| compound | space group | system | method | remark | result |
|---|---|---|---|---|---|
| RaS2 | C2/c | +1.6% (001) biaxial strain | HSE06 | - | longest distance from S to its first shell of neighbours 2.108 Å; strain normal to the (001) plane -1.518 % |
| ZnSiN2 | R-3m | +1.6% strain applied along the [0001] axis | PBEsol | - | mean transverse strain -0.223 % |
| ordered Mg0.8Zn0.2S0.6Se0.4 | Cm | - | BLYP | doubtful | hole mass (harmonic mean over directions) 0.629 m_e |
| BiAsSe2Te | P21/m | at 3 GPa | optB88-vdW | - | volume 27.4 Å³ per atom |
| HfLiZn | P-6m2 | in the unit cell of HfCuZn | HSE06 | - | density of states within about 0.2 eV of the Fermi level 0.671 states/eV per atom; mean Fermi velocity 3.676 10⁵ m/s |
| CuAl3Sb2Te2 | P-4m2 | - | rev-vdW-DF2 | - | formation energy -0.26 eV per atom |
| CsVOBrCl3 | P1 | +1% (100) biaxial strain | OFR2 | - | volume 27.3 Å³ per atom |
| SrLaZn2Ga2 | P-3m1 | - | HISS | - | density of states within about 0.2 eV of the Fermi level 0.409 states/eV per atom |